Computed values

Compound, System, Theory, Remark, Result
amorphous In-Ga-Zn-O (In:Ga:Zn = 3:1:1), "Ga atom (bonded to 5 O; 3.69 Å from the defect) at an O vacancy holding two H (charge 0; as two H on metals; the missing O was bonded to 4 In; nearest metals In at 2.1 Å, In at 2.2 Å, In at 2.4 Å, In at 2.6 Å and In at 3.8 Å)", DFT-r2SCAN, such values missed their lab check; a learned potential made the glass; the structure isn't a minimum in HSE06, quadrupole coupling C_Q of ⁷¹Ga 11.0 MHz; field-gradient asymmetry η 0.30
non-crystalline In-Ga oxide of metal composition In:Ga = 2:1, "Ga atom (bonded to 4 O at 1.83 to 1.90 Å), defect-free, melt-quenched sample 3", r2SCAN with semicore states, such values missed their lab check; a learned potential made the glass, quadrupole coupling C_Q of ⁷¹Ga -19.0 MHz
non-crystalline In-Ga oxide of metal composition In:Ga = 1:5, "Ga atom (bonded to 5 O; 3.78 Å from the defect) at an O vacancy holding two H (charge +2; as one H on metal and a hydroxyl; the missing O was bonded to 3 Ga; nearest metals Ga at 1.9 Å, Ga at 1.9 Å, Ga at 3.1 Å, Ga at 3.8 Å and Ga at 3.9 Å)", HSE06 on r2SCAN geometries, such values missed their lab check; a learned potential made the glass, quadrupole coupling C_Q of ⁷¹Ga 11.1 MHz
amorphous In-Ga-Zn oxide (In:Ga:Zn = 1:4:1), "Ga atom (bonded to 5 O; 2.58 Å from the defect) at an O vacancy holding two H (charge +2; as one H on metal and a hydroxyl; the missing O was bonded to 1 In, 1 Ga and 1 Zn; nearest metals Ga at 2.1 Å, Zn at 2.2 Å, In at 2.7 Å, Ga at 2.8 Å and Zn at 3.1 Å)", LAK on r2SCAN geometries, such values missed their lab check; a learned potential made the glass, quadrupole coupling C_Q of ⁷¹Ga 11.3 MHz
amorphous In-Ga-Zn-O (In:Ga:Zn = 2:3:1), "Ga atom (bonded to 4 O; 3.83 Å from the defect) at an O vacancy holding one H (charge -1; as H on metal; the missing O was bonded to 1 In, 2 Ga and 1 Zn; nearest metals Ga at 1.6 Å, Ga at 1.8 Å, Zn at 2.5 Å, In at 2.8 Å and Ga at 3.3 Å)", DFT-r2SCAN, "such values missed their lab check; a learned potential made the glass; metals trap two of the electrons, and in HSE06 such forms are almost never as stable as charge +1", quadrupole coupling C_Q of ⁷¹Ga -22.6 MHz; field-gradient asymmetry η 0.72
amorphous In-Ga-Zn-O (In:Ga:Zn = 3:2:1), "Ga atom (bonded to 4 O; 3.07 Å from the defect) at an O vacancy (charge +2; the missing O was bonded to 2 In, 1 Ga and 1 Zn; nearest metals In at 2.5 Å, Zn at 2.5 Å, In at 2.6 Å, Ga at 3.1 Å and Ga at 3.1 Å)", DFT-r2SCAN, such values missed their lab check; a learned potential made the glass, quadrupole coupling C_Q of ⁷¹Ga 22.1 MHz; field-gradient asymmetry η 0.56
non-crystalline Ga-Zn oxide of metal composition Ga:Zn = 2:1, "Ga atom (bonded to 4 O at 1.79 to 1.87 Å), defect-free, melt-quenched sample 5", LAK on r2SCAN geometries, such values missed their lab check; a learned potential made the glass, quadrupole coupling C_Q of ⁷¹Ga -20.0 MHz
amorphous In-Ga-Zn-O (In:Ga:Zn = 1:3:6), "Ga atom (bonded to 4 O at 1.81 to 1.86 Å), defect-free, melt-quenched sample 7", LAK on r2SCAN geometries, such values missed their lab check; a learned potential made the glass, quadrupole coupling C_Q of ⁷¹Ga -12.9 MHz
non-crystalline Ga-Zn oxide of metal composition Ga:Zn = 1:1, "Ga atom (bonded to 4 O; 2.71 Å from the defect) at an O vacancy holding one H (charge -1; as H on metal; the missing O was bonded to 2 Ga and 1 Zn; nearest metals Ga at 1.2 Å, Ga at 1.8 Å, Zn at 2.1 Å, Ga at 3.4 Å and Ga at 3.7 Å)", DFT-r2SCAN, "such values missed their lab check; a learned potential made the glass; metals trap two of the electrons; the sign means little, as η is near 1", quadrupole coupling C_Q of ⁷¹Ga -23.7 MHz; field-gradient asymmetry η 0.96
non-crystalline Ga-Zn oxide of metal composition Ga:Zn = 1:2, "Ga atom (bonded to 4 O; to 5 O without the defect; 2.18 Å from the defect) at an O vacancy with one H 2.1 Å away (charge +1; as H on metal; the missing O was bonded to 3 Ga; the metals nearest to the vacant site are Ga at 1.9 Å, Ga at 2.2 Å, Ga at 2.4 Å, Zn at 2.6 Å and Zn at 2.7 Å)", DFT-r2SCAN, such values missed their lab check; a learned potential made the glass, quadrupole coupling C_Q of ⁷¹Ga -12.6 MHz; field-gradient asymmetry η 0.33
non-crystalline Ga-Zn oxide of metal composition Ga:Zn = 5:1, "Ga atom (bonded to 5 O at 1.88 to 2.02 Å) (the lower in coupling of 2 such), defect-free, melt-quenched sample 8", LAK on r2SCAN geometries, such values missed their lab check; a learned potential made the glass, quadrupole coupling C_Q of ⁷¹Ga -17.2 MHz
amorphous Ga2O3, "Ga atom (bonded to 4 O at 1.84 to 1.86 Å) (the higher in coupling of 2 such), defect-free, quenched sample 8", LAK on r2SCAN geometries, such values missed their lab check; a learned potential made the glass, quadrupole coupling C_Q of ⁷¹Ga 6.5 MHz
non-crystalline In-Ga oxide of metal composition In:Ga = 1:1, "Ga atom (bonded to 4 O; 3.99 Å from the defect) at an O vacancy holding one H (charge +1; as H on metal; the missing O was bonded to 3 In and 1 Ga; nearest metals Ga at 1.9 Å, In at 2.3 Å, In at 2.6 Å, In at 2.7 Å and Ga at 3.6 Å)", DFT-r2SCAN, "such values missed their lab check; a learned potential made the glass; the sign means little, as η is near 1", quadrupole coupling C_Q of ⁷¹Ga -15.0 MHz; field-gradient asymmetry η 1
amorphous In-Ga-Zn oxide (In:Ga:Zn = 4:1:1), "Ga atom (bonded to 4 O; 3.19 Å from the defect) at interstitial H (charge -1; as H on metal; nearest metals In at 1.8 Å, Zn at 2.0 Å, In at 2.6 Å, Ga at 3.0 Å and Ga at 3.2 Å)", HSE06 on r2SCAN geometries, such values missed their lab check; a learned potential made the glass; usually not the lowest form at this charge, quadrupole coupling C_Q of ⁷¹Ga 11.7 MHz
amorphous In-Ga-Zn-O (In:Ga:Zn = 2:1:2), "Ga atom (bonded to 4 O at 1.82 to 1.86 Å) (the higher in coupling of 2 such), defect-free, melt-quenched sample 5", r2SCAN with semicore states, such values missed their lab check; a learned potential made the glass, quadrupole coupling C_Q of ⁷¹Ga 14.8 MHz
amorphous In-Ga-Zn-O (In:Ga:Zn = 1:2:1), "Ga atom (bonded to 5 O; 3.27 Å from the defect) at an O vacancy holding one H (charge -1; as H on metal; the missing O was bonded to 2 In, 1 Ga and 1 Zn; nearest metals Zn at 1.9 Å, In at 2.3 Å, In at 2.3 Å, Ga at 2.5 Å and In at 3.4 Å)", LAK on r2SCAN geometries, "such values missed their lab check; a learned potential made the glass; it may ionize in a larger cell; metals trap two of the electrons, and in HSE06 such forms are almost never as stable as charge +1", quadrupole coupling C_Q of ⁷¹Ga 15.3 MHz
amorphous In-Ga oxide (In:Ga = 1:2), "Ga atom (bonded to 4 O; 3.67 Å from the defect) at interstitial H (charge -1; as H on metal; nearest metals Ga at 1.5 Å, In at 2.7 Å, Ga at 2.8 Å, Ga at 3.5 Å and Ga at 3.6 Å)", LAK on r2SCAN geometries, such values missed their lab check; a learned potential made the glass; usually not the lowest form at this charge; includes a lasting rearrangement of the glass, quadrupole coupling C_Q of ⁷¹Ga -14.4 MHz
amorphous In-Ga-Zn oxide (In:Ga:Zn = 2:1:1), "Ga atom (bonded to 5 O; 3.87 Å from the defect) at interstitial H (charge -1; as a hydroxyl; nearest metals Zn at 2.4 Å, Zn at 2.4 Å, Ga at 2.8 Å, In at 2.9 Å and Ga at 3.0 Å)", DFT-r2SCAN, "such values missed their lab check; a learned potential made the glass; it may ionize in a larger cell; metals trap two of the electrons, and in HSE06 such forms are almost never as stable as charge +1", quadrupole coupling C_Q of ⁷¹Ga 22.0 MHz; field-gradient asymmetry η 0.29
non-crystalline Ga-Zn oxide of metal composition Ga:Zn = 1:5, "Ga atom (bonded to 4 O; 3.74 Å from the defect) at an O vacancy with one H 2.4 Å away (charge -1; as H on metal; the missing O was bonded to 4 Zn; the metals nearest to the vacant site are Zn at 1.6 Å, Zn at 1.6 Å, Zn at 1.8 Å, Zn at 2.3 Å and Zn at 3.2 Å)", HSE06 on r2SCAN geometries, "such values missed their lab check; a learned potential made the glass; the structure isn't a minimum in HSE06; it may ionize in a larger cell; metals trap two of the electrons, and in HSE06 such forms are almost never as stable as charge +1", quadrupole coupling C_Q of ⁷¹Ga 22.7 MHz
amorphous In-Ga-Zn-O (In:Ga:Zn = 1:1:2), "Ga atom (bonded to 4 O; to 5 O without the defect; 2.48 Å from the defect) at an O vacancy (charge 0; the missing O was bonded to 1 In, 1 Ga and 2 Zn; nearest metals Zn at 1.8 Å, In at 1.9 Å, Zn at 1.9 Å, Ga at 2.5 Å and Zn at 3.4 Å)", LAK on r2SCAN geometries, such values missed their lab check; a learned potential made the glass, quadrupole coupling C_Q of ⁷¹Ga -18.5 MHz
a-InGaZnO4 (cooling rate 3 K/ps), "Ga atom (bonded to 4 O; 3.04 Å from the defect) at an O vacancy with one H 2.3 Å away (charge -1; as H on metal; the missing O was bonded to 2 In and 1 Ga; the metals nearest to the vacant site are Ga at 1.4 Å, In at 1.8 Å, In at 2.2 Å, Ga at 3.3 Å and Zn at 3.5 Å)", HSE06 on r2SCAN geometries, "such values missed their lab check; a learned potential made the glass; metals trap two of the electrons, and in HSE06 such forms are almost never as stable as charge +1", quadrupole coupling C_Q of ⁷¹Ga -27.2 MHz
amorphous In-Ga-Zn-O (In:Ga:Zn = 2:1:3), "Ga atom (bonded to 4 O at 1.79 to 1.88 Å), defect-free, melt-quenched sample 4", r2SCAN with semicore states, such values missed their lab check; a learned potential made the glass, quadrupole coupling C_Q of ⁷¹Ga -14.3 MHz